Calculated properties

Task: estimate the r2SCAN shifted to the HSE06 gap result for orthorhombic NaVOF4·H2O (space group Pna21).
Answer: long-wavelength limit of the optical refractive index n_∞ 1.59, ε_∞ 2.53, optical constant n at 589 nm 1.61, double refraction at long wavelengths 0.029, birefringence Δn at 589 nm 0.031 and Abbe number V_d 36

Task: estimate the r2SCAN+rVV10 shifted to the HSE06 gap result for monoclinic SrYAuSe3 (space group P21/m).
Answer: long-wavelength limit of the optical refractive index n_∞ 2.73, ε_∞ 7.46, optical constant n at 589 nm 2.98, double refraction at long wavelengths 0.131, birefringence Δn at 589 nm 0.281 and direct absorption edge (α = 1 μm⁻¹) 0.97 eV

Q: What does r2SCAN shifted to the HSE06 gap give for monoclinic K3Nd(PO4)2 (space group P21/m)?
A: The long-wavelength limit of the optical refractive index n_∞ is 1.64, the ε_∞ is 2.71, the optical constant n at 589 nm is 1.66, the double refraction at long wavelengths is 0.010, the birefringence Δn at 589 nm is 0.011 and the Abbe number V_d is 68.

Task: estimate the r2SCAN+U shifted to the HSE06 gap result for CeAc2NiO6 (space group C2/m).
Answer: long-wavelength limit of the optical refractive index n_∞ 2.10, ε_∞ 4.40, optical constant n at 589 nm 2.15, double refraction at long wavelengths 0.051, birefringence Δn at 589 nm 0.055 and Abbe number V_d 30